* NiSnO3 (space group R3c): r²SCAN+U electron density of states mass 0.29 m_e, effective density of conduction states at 300 K 3.9e+18 per cm³, distance to the next conduction band of its spin 2.30 eV, hole mass 6.0 m_e, hole density of states mass 15 m_e, effective density of valence states at 300 K 1.4e+21 per cm³
* Bi2SiO5 (space group Pnma): r²SCAN electron density of states mass 1.2 m_e, effective density of conduction states at 300 K 3.3e+19 per cm³, distance to the next conduction band 0.06 eV, hole mass 1.5 m_e, hole density of states mass 5.2 m_e, effective density of valence states at 300 K 3e+20 per cm³
* Cs3CdI5 (space group Pnma): r²SCAN+rVV10 electron density of states mass 0.50 m_e, effective density of conduction states at 300 K 8.9e+18 per cm³, distance to the next conduction band 0.22 eV, hole mass 3.2 m_e, hole density of states mass 3.1 m_e, effective density of valence states at 300 K 1.3e+20 per cm³
* ZnH4C4O4 (space group C2): r²SCAN electron density of states mass 8.0 m_e, effective density of conduction states at 300 K 5.7e+20 per cm³, distance to the next conduction band 0.30 eV, hole mass 5.1 m_e, hole density of states mass 5.2 m_e, effective density of valence states at 300 K 2.9e+20 per cm³
* Tl2CdSiTe4 (space group I-42m): r²SCAN+rVV10 electron density of states mass 0.76 m_e, effective density of conduction states at 300 K 1.7e+19 per cm³, distance to the next conduction band 0.50 eV, hole mass 0.53 m_e, hole density of states mass 0.80 m_e, effective density of valence states at 300 K 1.8e+19 per cm³
* C12H17NO4S (space group P21): r²SCAN+rVV10 electron density of states mass 5.3 m_e, effective density of conduction states at 300 K 3.1e+20 per cm³, distance to the next conduction band 0.00 eV, hole mass 11 m_e, hole density of states mass 8.8 m_e, effective density of valence states at 300 K 6.6e+20 per cm³
* Na2AgGdBr6 (space group C2): r²SCAN+rVV10 electron density of states mass 31 m_e, effective density of conduction states at 300 K 4.4e+21 per cm³, distance to the next conduction band of its spin 0.04 eV, distance to the conduction bottom of the other spin 0.97 eV, hole mass 3.0 m_e, hole density of states mass 3.5 m_e
* Cs4AgAuSb2 (space group C2/m): r²SCAN+rVV10 electron density of states mass 0.74 m_e, effective density of conduction states at 300 K 1.6e+19 per cm³, distance to the next conduction band 0.79 eV, hole mass 2.1 m_e, hole density of states mass 2.2 m_e, effective density of valence states at 300 K 8.5e+19 per cm³